Computed values

| formula | space group | method | min. optical phonon freq. at Γ (imag. as negative) [1/cm] |
|---|---|---|---|
| CuAlSiTe4 | I-4 | GGA-PBEsol | 58.64 |